According to r²SCAN, a (100) slab of In4GaAs2Bi3 (space group I-4m2) (4.6 Å film) has a surface energy σ of 0.32 J/m². According to LDA, the (001) surface of WGeSi (space group Cmcm) (9.2 Å film) has a surface energy σ of 2.27 J/m². At the GGA-PBEsol level, a (001) slab of rutile (titanium dioxide) (4.4 Å film) shows a surface energy σ of 2.09 J/m². When TiO2 (rutile, P42/mnm) is measured, the mean surface energy is 2.2 J/m² (surface enthalpy). At the GGA-PBE level, a (10-10) slab of ordered Ta0.5Nb0.5C (space group R-3m) (5.4 Å film) (remark: doubtful: it includes the strain energy of another functional's geometry) shows a surface energy σ of 3.35 J/m². According to PBE+rVV10L, a (110) slab of rocksalt sodium chloride (18.1 Å film) (remark: doubtful: it includes the strain energy of another functional's geometry) has a surface energy σ of 0.41 J/m². Measurements on NaCl (Fm-3m) find a surface energy of 0.3 J/m² (experimental). According to RPBE, the (100) surface of WP2 (space group C2/m) (14.8 Å film) (remark: doubtful: it includes the strain energy of another functional's geometry) has a surface energy σ of 1.33 J/m². At the GGA-PBEsol level, the (001) surface of WGe2 (space group I4/mmm) (8.2 Å film) shows a surface energy σ of 1.78 J/m². According to RPBE, a (111) slab of face-centered cubic silver (7.2 Å film) has a surface energy σ of 0.55 J/m². When Ag (Fm-3m) is measured, the mean surface energy is 1.13 J/m² (solid-vapor).